| Compound | Symmetry | System | Functional | Remark | Result |
|---|---|---|---|---|---|
| C | Fd-3m | (110) surface, 20.1 Å film, hydrogen-capped | DFT-PBEsol | - | electron affinity 0.96 eV |
| indium bismuthide | P4/nmm | - | DFT-PBE | doubtful | density of states within about 0.2 eV of the Fermi level 0.267 states/eV per atom |
| CoBa<sub>2</sub>HgO<sub>4</sub> | P4/mmm | - | DFT-PBEsol | - | magnetic moment 0.24 μB/atom |
| Pt3TeSSe4 | Cm | Bi substituting for Se (site 1 of 4), 1 in 12 | r2SCAN+D3(BJ) | - | lattice constant a 12.19 Å; lattice constant b 3.797 Å; lattice constant c 8.499 Å; mean distance from the doped site to its 3 nearest neighbours 2.745 Å; change in volume per atom 1.061 % |